DFT results

compound	space group	system	method	remark	result
MoReSe4	-	sheet, on the lattice of MoReS4	RPBE	-	near-Fermi-level density of states (DOS, window half-width ≈ 0.2 eV) 0.413 states/eV per atom
Fe2CoMn	R3m	-1.5% biaxial strain in the (0001) plane, other dimensions held	DFT-PBE	doubtful	near-Fermi-level density of states (DOS, window half-width ≈ 0.2 eV) 1.466 states/eV per atom; mean Fermi speed 2.522 10⁵ m/s; spin polarisation of the electronic states near the Fermi level -4.22 %; largest atomic spin magnetic moment 1.984 Bohr magnetons; ΔE vs. the undeformed cell 6.509 meV/atom; average of the two in-plane principal stresses (tension taken as positive) -6.546 GPa
shandite-type Ni3Tl2S2	-	+3% biaxial strain in the (10-10) plane, other dimensions held	DFT-PBEsol	-	near-Fermi-level density of states (DOS, window half-width ≈ 0.2 eV) 0.703 states/eV per atom; ΔE vs. the undeformed cell 12.95 meV/atom; average of the two in-plane principal stresses (tension taken as positive) 3.857 GPa
trigonal iridium ditelluride	-	+2.25% uniaxial strain along [11-20], other dimensions held	PBE+D3(BJ)	-	near-Fermi-level density of states (DOS, window half-width ≈ 0.2 eV) 0.585 states/eV per atom; mean Fermi speed 5.760 10⁵ m/s; ΔE vs. the undeformed cell 5.037 meV/atom; stress along the uniaxial loading direction (positive for tension) 2.941 GPa
4H-Ag	P63/mmc	-	DFT-PBE	-	near-Fermi-level density of states (DOS, window half-width ≈ 0.2 eV) 0.272 states/eV per atom; mean Fermi speed 13.59 10⁵ m/s
Fe7Co	Cmmm	-	DFT-PBE	-	near-Fermi-level density of states (DOS, window half-width ≈ 0.2 eV) 0.853 states/eV per atom; spin polarisation of the electronic states near the Fermi level 17.99 %; largest atomic spin magnetic moment 2.563 Bohr magnetons
NiO	-	sheet, +1.2% uniaxial strain in its plane, at right angles to a shortest lattice vector	WC	-	near-Fermi-level density of states (DOS, window half-width ≈ 0.2 eV) 0.687 states/eV per atom; spin polarisation of the electronic states near the Fermi level -39.16 %; largest atomic spin magnetic moment 0.860 Bohr magnetons
ZrW4N5	I4/m	-	DFT-PBEsol	doubtful	near-Fermi-level density of states (DOS, window half-width ≈ 0.2 eV) 0.351 states/eV per atom
TaWRu3Co3	P4mm	+1.5% biaxial strain in the (001) plane	PBEsol+SOC	-	near-Fermi-level density of states (DOS, window half-width ≈ 0.2 eV) 0.936 states/eV per atom
Ta3Nb2N5	Amm2	-	DFT-PBEsol	-	near-Fermi-level density of states (DOS, window half-width ≈ 0.2 eV) 0.066 states/eV per atom
TaN	P-62m	+1.5% biaxial strain in the (10-10) plane	DFT (LDA)	-	near-Fermi-level density of states (DOS, window half-width ≈ 0.2 eV) 0.107 states/eV per atom
zincblende Sn0.5Ge0.5	-	at 4 GPa	DFT-PBEsol	-	near-Fermi-level density of states (DOS, window half-width ≈ 0.2 eV) 0.022 states/eV per atom